DFT results

| Formula | Symmetry | Case | Functional | Remark | Result |
|---|---|---|---|---|---|
| Nb3CrN4 | R-3m | - | DFT-r2SCAN | - | spin polarization near the Fermi level 8.05 % |
| VTe2 | P6_3mc | +2.25% equibiaxial strain in (0001), other strain components zero | rev-vdW-DF2 | - | spin polarization near the Fermi level 26.04 %; maximum atom-resolved spin moment 0.990 μB; total energy per atom referenced to zero strain 6.821 meV per atom; average in-plane stress (σ_xx + σ_yy)/2 (tensile > 0) 1.902 GPa |
| Hf2CrMoN2 | Amm2 | - | DFT-HSE06 | doubtful | spin polarization near the Fermi level 16.90 % |
| Ba2CoB2O6 | R-3m | +2.4% isotropic strain within the (0001) plane | DFT-r2SCAN | - | spin polarization near the Fermi level -100 %; maximum atom-resolved spin moment 2.685 μB; average in-plane stress (σ_xx + σ_yy)/2 (tensile > 0) 6.864 GPa |
| La2Rh4CoBi3 | P-4m2 | - | N12 | doubtful | spin polarization near the Fermi level -25.78 % |
| CrCo2 | Pnma | on the lattice of CrRh2 | TM | doubtful | spin polarization near the Fermi level -45.41 %; maximum atom-resolved spin moment 2.555 μB |
| Mn5Fe2Co3 | P4/mmm | +1% isotropic strain within the (100) plane | DFT-PBEsol | - | spin polarization near the Fermi level 78.76 %; maximum atom-resolved spin moment 2.657 μB; total energy per atom referenced to zero strain 1.985 meV per atom; average in-plane stress (σ_xx + σ_yy)/2 (tensile > 0) 2.851 GPa |
| Dy2Pt5Si2 | P4/mmm | - | DFT-PBEsol | - | spin polarization near the Fermi level -79.68 %; maximum atom-resolved spin moment 4.823 μB |